Computed values

1. Ag₂HgGeTe₂S₂ (space group C2, no. 5), (1 0 1) surface plane, slab: large: the study of adsorption in HSE06+D4 (starting from r²SCAN+rVV10's structures) ΔE_ads(CO) at the HSE06-D4 level -0.30 eV
2. L12 ScPd3 (space group Pm-3m), (111) surface: r2SCAN meta-GGA E_vac − EF 4.4 eV